DFT results

According to PBEsol, P substituting for C (site 4 of 6) in Sn3Si5C6Ge2 (P1) (1 in 12) (remark: doubtful: the cells may differ in a second way, such as a distortion that only some of them made, so their differences needn't come from the stated change) has a lattice constant a of 3.320 Å, a lattice constant b of 6.521 Å, a lattice constant c of 11.76 Å and a change in volume per atom of 4.846 %.
According to r2SCAN, the (112̄0) facet of In₂Ga₂BAs₅ (R3m, no. 160) (4.0 Å film) has an electron affinity of 3.68 eV.
According to r2SCAN, SrAg₂GaSn (Imm2, no. 44) has a lattice constant a of 4.412 Å, a lattice constant b of 4.587 Å, a lattice constant c of 11.62 Å, a density of 6.943 g/cm³, a mean distance to the nearest neighbour of 2.797 Å and a shortest distance between two atoms of 2.558 Å.
According to HSE06, Sc4LiAg3Se8 (I-4) has a calculated band gap of 1.48 eV.
According to HSE06, a neutral missing N atom (site 6 of 6) in TaW₃Mo₂N₆ (P3m1, no. 156) (48-atom cell) has a density of states within about 0.4 eV of the Fermi level of 0.470 states/eV per atom.
At the PBEsol level, the (101̄0) facet of Nb₂Mn₃Al (P6₃/mmc, no. 194) (4.2 Å film) shows a net moment of 0.63 μB/atom.
According to HSE06, the (001) facet of Sn₃Se₄ (C2/m, no. 12) (18.6 Å film) has a density of states within about 0.2 eV of the Fermi level of 0.296 states/eV per atom.
At the HSE06+D3(BJ) level, a sheet of WMoS3Se (Cm) (1 layer) shows a calculated smallest direct gap of 2.102 eV.